Simulation summary

Within LDA, the platinum cobalt palladium silicide Pt2CoPdSi8 [R-3m] (remark: doubtful: it includes the strain energy of another functional's geometry) is found to have a formation energy per atom of -0.46 eV per atom.

Within SevenNet-l3i5+D3(BJ) (machine-learned potential), germania [I41/amd] is found to have a formation energy per atom of -1.62 eV per atom. Measurements on GeO2 (phase not stated) find a formation enthalpy of -580 kJ/mol (298 K).